Simulation summary

crystal	symmetry	system	method	remark	result
Ga-Zn-O in the amorphous phase (Ga:Zn at. ratio 1:1)	-	O atom (bonded to 2 Ga and 1 Zn at 1.85 to 1.89 Å), undefected host, quenched structure no. 3	r2SCAN with semicore states	such values missed their lab check; a learned potential made the glass	C_Q(¹⁷O) 5.81 MHz
ordered Hf0.5Zr0.5O2	Pc	complex formed by tungsten incorporated on the hafnium sublattice and a hydrogen interstitial defect, polar orthorhombic phase, Hf and Zr in alternate (001) planes, charge 0, spin 1/2, about C1 symmetry, nucleus: O with 1 Hf at 2.10 Å, 1 H at 2.11 Å, 2 Zr at 2.15 to 2.26 Å and 1 W at 2.22 Å, 2.22 Å from the atom with the most spin	r2SCAN on HSE06 geometries	in a test radical the isotropic part was over 25% off the all-electron value	Fermi contact hyperfine coupling a_iso of ¹⁷O 2.23 MHz; A_dip(¹⁷O) (A∥ = A_iso + 2A_dip) -2.17 MHz
lanthanum-doped ZrO2 in the polar Pca2_1 phase, La on 6.25% of cation sites with compensating V_O on 1.56% of O sites	-	0% biaxially strained (001) film, disorder represented by a single Zr30La2O63 SQS, concerted polarization flip along the tetragonal pathway	r2SCAN+rVV10	this method missed its lab check; real films switch at far lower fields	forward-switching intrinsic Ec, from the steepest gradient of the energy–polarization path 7.0 MV/cm; intrinsic coercive field for backward switching, from the steepest slope of the energy path 2.6 MV/cm
pristine GaAs(110)	-	surface Ga atom (bonded to 3 As, and to N of the adsorbate; 0.1 Å above the adsorbate-free surface's top heavy atom) beside the adsorbed product of the step SiH3(NiPr2) → SiH3* + NiPr2*, adsorbate coverage of 0.74 per nm²	PBEsol ΔSCF on r2SCAN+rVV10 geometries	its lab check passed, but had no case like this; the product may have lower forms	Ga 2p3/2 BE shift from the substrate signal -0.19 eV
rutile (titanium dioxide)	-	complex formed by aluminum incorporated on the titanium sublattice and gallium incorporated on the titanium sublattice, charge -1, spin 1/2, about C1 symmetry, nucleus: Ti with 6 O at 1.89 to 2.00 Å, 4.45 Å from the atom with the most spin	DD-PBE0 on HSE06 geometries	this charge is never the stable one	⁴⁷Ti Fermi contact term a_iso -0.54 MHz; axial component of the ⁴⁷Ti hyperfine tensor, (A∥ − a_iso)/2 -0.18 MHz; e²qQ/h of ⁴⁷Ti -19.7 MHz; ∫(ρ↑ − ρ↓) dV over the atom's Voronoi cell 0.000 electrons
SiGe cluster model Si(GeH3)(SiH3)2-H undergoing Si-H oxidation by H2O2 in water	-	etchant conc. 1 M, 3 added explicit waters, alternate to the lowest path located, single-step oxidation mechanism	LC-ωPBE-D3(BJ)/SMD//B3LYP-D4	this method missed its lab check	activation free energy at 25 °C (largest rise from the reactants or any earlier minimum) 204.3 kJ mol⁻¹
Ga-Zn-O in the amorphous phase (Ga:Zn at. ratio 5:1)	-	Ga atom (with a share of the trapped electrons; neighbours O at 1.84, 1.90 and 1.96 Å; nearest metal Ga at 2.39 Å; 1.56 Å from the defect) at an O vacancy (charge 0; the missing O was bonded to 3 Ga; nearest metals Ga at 1.5 Å, Ga at 1.6 Å, Ga at 2.8 Å, Ga at 3.1 Å and Ga at 3.7 Å)	HSE06 on r2SCAN geometries	such values missed their lab check; a learned potential made the glass	⁷¹Ga quadrupole coupling constant (C_Q) -28.1 MHz; electric field gradient asymmetry parameter 0.64
interstitial O near the interface of HfO2/SiO2 on Si(001)	-	0.9 Å into the amorphous HfO2 from interface 2, the first interface of SiO2 with HfO2, bonded to 1 Hf + 1 O + 1 Si at charge 0, bonded to 1 Hf + 2 Si at charge -2, Fermi level at the VBM of Si, against O2 molecules	HISS	one site in one model; includes a wider rearrangement of the stack; not converged with the cell's size; not checked against measurements	formation energy, charge state 0 0.97 eV
Ru at the Σ3(111)[1-10] symmetric tilt CTB of fcc Rh	-	replacing Rh, 1.33 solute atoms per nm²	r2SCAN + Landauer transport	this method missed its lab check on pure metals' clean boundaries; the solute hardly binds there; the solute's site lies off the boundary plane; may not be converged	change in specific resistance relative to the clean grain boundary 0.0127 fΩ m²; specific resistance 0.0864 fΩ m²; mean probability of electron backscattering at the interface 16.1 %; Landauer conductance per unit area 1.858 ×10¹⁵ S/m²
Al3Ni2	P-3m1	dissolved Co, chemical potentials bounded by the elemental phases or spontaneous vacancy formation, competing compounds not considered	optB86b-vdW on r2SCAN geometries	the same calculation in r2SCAN missed its lab check	Ni-rich equilibrium activation enthalpy of diffusion via V_Ni, with its most stable site as the zero of energy 4.64 eV; Q (V_Ni mechanism, equilibrium, Al-rich, from the most stable site) 3.09 eV
Zr substituting for Hf at the (110) twin boundary in monoclinic HfO2	-	q = 0, areal solute density of 1 per 1.15 nm²	DD-PBE0	not checked against measurements	minimum segregation energy over all sites, relative to a substitutional site in bulk HfO2 (negative if bound) -0.03 eV
In-Zn-O in the amorphous phase (In:Zn at. ratio 1:3)	-	O atom (bonded to 4 Zn; 3.68 Å from the defect) at interstitial H (charge -1; as a hydroxyl; nearest metals Zn at 2.4 Å, Zn at 2.9 Å, In at 2.9 Å, Zn at 2.9 Å and In at 3.0 Å)	r²SCAN	not checked against measurements; a learned potential made the glass; it may ionize in a larger cell; metals trap two of the electrons, and in HSE06 such forms are almost never as stable as charge +1; includes a lasting rearrangement of the glass; without the cell's charged background, about 0.2 eV higher per unit of positive charge; with the core hole its sign may differ	O 1s binding energy shift in the initial-state approximation, relative to the O mean in the pristine film -0.14 eV; ΔEB(O 1s, initial state) with respect to the same site in the defect-free cell 0.27 eV